Computed values

AgCl surface with (100) orientation, reaction Ag* + pyridine(g) → Ag(py)* (py = pyridine) at a top Ag atom (originally bonded to 4 Cl), 1.81 nm² cell; HSE06-D3(BJ)//r2SCAN+rVV10 (remark: not checked against measurements; the whole slab distorted, so it may not be the real surface); ligand uptake energy (negative = exothermic) -0.84 eV
amorphous Ga-Zn-O with Ga:Zn = 1:1, O atom (neighbours Ga at 1.92 Å (which has 4 O), Ga at 1.94 Å (4 O), Ga at 2.02 Å (4 O), Zn at 2.05 Å (4 O); 3.96 Å from the defect) at an O vacancy (charge +2; the missing O was bonded to 2 Ga and 1 Zn; nearest metals Ga at 2.0 Å, Ga at 2.1 Å, Zn at 2.5 Å, Ga at 3.3 Å and Ga at 3.4 Å); LAK with a full core hole on r2SCAN geometries (remark: such values missed their lab check; a learned potential made the glass); change in oxygen K-edge X-ray absorption onset energy from that of the same atom without the defect 0.68 eV; E_centroid(with defect) − E_centroid(without defect) for the same atom's O K-edge absorption 0.01 eV